Formula & Symmetry & Case & Method & Remark & Result \\
\hline
rhombohedral BaBiO3 & R-3 & +1.2% shear strain between [0001] and [11-20] & PBEsol & doubtful: the cells may differ in a second way, such as a distortion that only some of them made, so their differences needn't come from the stated change & strain energy -0.881 meV per atom \\
LaN₄Sr₅ & C2/m, #12 & ε_biax = +0.5% in the (100) plane & r2SCAN & doubtful: the average over energy may be far from the value at the Fermi level itself, and can even change the other way & N(E) within ~0.2 eV of EF 0.284 states/eV per atom \\